Simulation summary

[ωB97X-D3(BJ)] gas-phase reaction Mo(CH2CHCH2)4 + HI → Mo(CH2CHCH2)3I + CH3CHCH2: distance between the Mo and C atoms of the reacting bond in the first reactant = 2.29 angstrom, MBO of the reacting Mo–C bond in reactant 1 = 1.93, Hirshfeld partial charge on the Mo atom of the first reactant = 0.48 e, bond distance d(H–I) (reactant 2, reacting bond) = 1.61 angstrom, Mayer bond order (MBO) of the reactive H–I bond in the second reactant = 0.99